Q: What does r2SCAN give for MnPd5 [Cmmm, No. 65]?
A: The volume is 14.9 Å^3/atom.